First-principles data

Formula & Case & Method & Remark & Result \\
\hline
hydrogen interstitial in low-density a-InGaZnO₄ with a density of 5.24 g cm⁻³ & mean over 3 sites with 1 In + 1 Ga + 1 Zn around the hydroxyl's O & hybrid DFT (HSE06) & a learned potential made the glass; not checked against measurements & Em,min for one proton hop to another O, q = +1 0.47 eV \\
an O vacancy in amorphous In-Ga-Zn oxide (In:Ga:Zn = 1:1:2) & mean over sites & hybrid DFT (HSE06) & a learned potential made the glass; not checked against measurements & smallest single-jump barrier for the vacancy to move, charge +2 0.69 eV \\
interstitial H in a non-crystalline In-Ga-Zn mixed oxide (In:Ga:Zn = 5:1:6 by moles of metal) & mean across sites & DFT (r2SCAN) & a learned potential made the glass; not checked against measurements & Em,min for one proton hop to another O, q = +1 0.58 eV \\